Calculated properties

Within optB88-vdW, B$_{2}$NSb (P3m1, No. 156) is found to have a near-Fermi-level density of states (DOS, window half-width ≈ 0.4 eV) of 0.228 states/eV per atom.
ZnTe (F-43m) (+3.6% shear strain between [110] and [001]) was studied in r2SCAN, where its reciprocal of the direction-averaged inverse hole effective mass equals 0.244 m_e, its energy relative to the unstrained structure equals 3.892 meV per atom and its shearing stress equals 1.208 GPa. In the lab, unstrained ZnTe (zincblende, F-43m) shows a hole mass of 0.65 m_e.
Within vdW-DF-cx, AgZn$_{2}$GaO$_{4}$ (Aem2, No. 39) (remark: doubtful: it includes the strain energy of another functional's geometry) is found to have an energy relative to the ordered I$\bar{4}$2m structure of 34.80 meV per atom.
Within PBEsol, Rh$_{6}$CoCuGa$_{8}$ (I4/mmm, No. 139) is found to have an E$_{f}$ of -0.6 eV per atom.
Within SOGGA, orthorhombic silicon(IV) sulfide (+1% uniaxial strain parallel to [001]) is found to have a computed band gap of 2.9 eV.
TiSi$_{2}$C$_{3}$ (P3m1, No. 156) was studied in r²SCAN+rVV10, where its near-Fermi-level density of states (DOS, window half-width ≈ 0.2 eV) equals 0.458 states/eV per atom.
Within PBEsol+DMFT, Y$_{2}$AlCo$_{3}$ (R$\bar{3}$m, No. 166) is found to have a maximum long-time d-shell magnetic moment in the paramagnetic phase of 0.234 μB, a maximum instantaneous local moment of a d shell of 1.437 μB and a quasiparticle mass renormalization of 1.423.
Within PBEsol, YIn5AlN7 (R3m) is found to have an average volume per atom of 12 Å^3/atom.
Within PBEsol, La$_{2}$Pd$_{3}$ZnSb$_{4}$ (P$\bar{4}$m2, No. 115) is found to have an E$_{f}$ of -0.8 eV per atom.
Within PBEsol, MgHg$_{4}$SeTe$_{4}$ (Imm2, No. 44) is found to have a G$_{H}$ of 13.78 GPa, a modulus of elasticity (Hill average) of 37.26 GPa, a ν$_{VRH}$ of 0.352, a longitudinal sound velocity v$_{l}$ (polycrystalline) of 2.901 km s⁻¹, a speed of sound (shear waves, polycrystal) of 1.387 km s⁻¹ and a Θ$_{D}$ (elastic) of 145.1 K.
Within PBEsol+DMFT, Fe5Pb (P4/mmm) is found to have a computed band gap of 0.0 eV.
HgMg$_{4}$Te$_{5}$ (R3m, No. 160) was studied in PET-MAD-S 1.6 (machine-learned potential), where its average volume per atom equals 34 Å^3/atom.